At the r²SCAN+rVV10 level, cubic NdHg(100) covered by cubic Pt(100), lattice match 4 shows an ideal work of separation (W$_{sep}$) of 4.73 J/m², a shortest nearest-neighbor distance across the interface of 2.66 angstrom and a contact potential difference (CPD) of 2.61 eV.

According to DFT (r2SCAN), Pt3Pd on amorphous SiO2 (remark: a learned potential made the glass) has an effective metal work function of 5.03 eV, a work function of the separated electrode of 5.08 eV and an unrelaxed work of separation of 0.467 J/m².

According to HSE06+SOC, the junction between InP and Al$_{0.125}$Ga$_{0.875}$As$_{0.1875}$Sb$_{0.8125}$, (001) orientation, at the in-plane lattice constant of InP has a conduction band offset (second layer relative to the first layer) of 0.487 eV, a valence band offset (first layer relative to the second layer) of -1.07 eV, a computed energy gap of the first layer of 1.38 eV and a computed energy gap of the second layer of 0.803 eV.

According to r²SCAN+rVV10, cubic PbF$_2$(111) covered by tetragonal SrO$_2$(001) has an ideal work of separation (W$_{sep}$) of 0.624 J/m², a shortest nearest-neighbor distance across the interface of 2.56 angstrom and an interfacial dipole energy of -0.0867 eV.

According to r²SCAN+rVV10 with HSE06 band edges, monolayer ZrS$_2$ stacked on monolayer WS$_2$ (remark: this method failed a lab check: barrier for holes) has a valence band offset (bottom layer relative to the top layer) of 1.15 eV.

At the r²SCAN+rVV10 level, cubic NbRuSb(110) covered by cubic SiGe(110) shows an ideal work of separation (W$_{sep}$) of 2.46 J/m² and a shortest nearest-neighbor distance across the interface of 2.47 angstrom.

According to r²SCAN+rVV10, Immm V3B4(001) on I-4 ZnAl2Se4(100) has a shortest nearest-neighbor distance across the interface of 2.26 angstrom and an interfacial dipole energy of -1.75 eV.

At the dielectric-dependent PBE0 level, the a-Al$_{0.6}$Ta$_{0.4}$O$_{1.9}$/GaN interface (remark: a learned potential made the glass) shows a computed insulator bandgap E$_g$ of 6.49 eV.

At the r²SCAN+rVV10 with HSE06 band edges level, the trigonal Pr$_2$O$_2$Se(01$\bar{1}$1)/orthorhombic Sr$_2$PdO$_3$(001) heterointerface, lattice match 2 (remark: 4f levels left out) shows a valence band offset (film relative to the substrate) of 0.216 eV and a conduction band offset (film relative to the substrate) of 1.19 eV.

At the r²SCAN+rVV10 level, P4/mmm TiAlN2(001) [rock salt (100)] on R3m InSe(0001) shows a shortest nearest-neighbor distance across the interface of 2.75 angstrom and an interfacial dipole energy of -3.07 eV.

According to r²SCAN+rVV10, orthorhombic InBr(010) covered by hexagonal SrAg$_5$(10$\bar{1}$0) (remark: this method failed a lab check: work of separation) has an ideal work of separation (W$_{sep}$) of 0.764 J/m².

At the r²SCAN+rVV10 level, hexagonal MoTe$_2$(0001) covered by orthorhombic InI(001), lattice match 2 shows an ideal work of separation (W$_{sep}$) of 0.287 J/m², a shortest nearest-neighbor distance across the interface of 3.65 angstrom and an interfacial dipole energy of 0.162 eV.

At the r²SCAN+rVV10 level, cubic HoAs(100) covered by cubic PdCu$_3$(100) shows an ideal work of separation (W$_{sep}$) of 2.24 J/m², a shortest nearest-neighbor distance across the interface of 2.55 angstrom and a contact potential difference (CPD) of 0.918 eV.

At the a dielectric-dependent hybrid+SOC level, the junction between SrZrO$_3$ and SrSnO$_3$, (001) orientation, at the in-plane lattice constant of SrZrO$_3$ (remark: this method failed a lab check: barrier for electrons) shows a conduction band offset (second layer relative to the first layer) of -1.97 eV.

According to r²SCAN+rVV10 with HSE06 band edges, the cubic PbS(100)/tetragonal SrHBr(001) heterointerface has a valence band offset (film relative to the substrate) of 2.51 eV and a conduction band offset (film relative to the substrate) of -1.82 eV.

According to r²SCAN+rVV10, tetragonal MgSiAs$_2$(100) covered by cubic NiSi$_2$(110), lattice match 2 has a shortest nearest-neighbor distance across the interface of 2.31 angstrom and an interfacial dipole energy of -0.0568 eV.

According to r²SCAN+rVV10 with HSE06 band edges, 1L-arsenene on a Ga(010) electrode (remark: the sheet didn't stay whole; this method failed a lab check: a barrier's change between two contacts, against spectra) has an n-type Schottky barrier height of 0.718 eV and a p-type Schottky barrier height of 1.39 eV.

At the r²SCAN+rVV10 with HSE06 band edges level, monolayer PtSeTe stacked on monolayer WS$_2$ (remark: this method failed a lab check: barrier for holes) shows a valence band offset (bottom layer relative to the top layer) of -0.954 eV.

At the r²SCAN+rVV10 level, orthorhombic CaNb$_2$O$_6$(100) covered by hexagonal Zr(0001), lattice match 2 (remark: this method failed a lab check: work of separation) shows an ideal work of separation (W$_{sep}$) of 0.858 J/m².

According to r²SCAN+rVV10 with HSE06 band edges, the orthorhombic InBr(010)/hexagonal MoTe$_2$(0001) heterointerface, lattice match 2 has a valence band offset (film relative to the substrate) of 0.492 eV and a conduction band offset (film relative to the substrate) of 0.590 eV.

At the DFT (r2SCAN) level, VTi$_3$C$_4$ (Pm$\bar{3}$m, No. 221) shows an enthalpy of formation of -0.86 eV atom⁻¹.

At the r²SCAN+rVV10 level, orthorhombic InOF(101) covered by rhombohedral PdCoO$_2$(01$\bar{1}$2) shows a shortest nearest-neighbor distance across the interface of 1.85 angstrom and an interfacial dipole energy of -0.252 eV.

At the r²SCAN+rVV10 level, cubic ZrO$_2$(111) covered by tetragonal CoPt(001), lattice match 2 shows a shortest nearest-neighbor distance across the interface of 2.00 angstrom and an interfacial dipole energy of 0.308 eV.

According to r²SCAN+rVV10 with HSE06 band edges, 1L-SnS$_2$ on a TiN(100) electrode (remark: this method failed a lab check: a barrier's change between two contacts, against spectra) has an n-type Schottky barrier height of 0.133 eV and a p-type Schottky barrier height of 2.33 eV.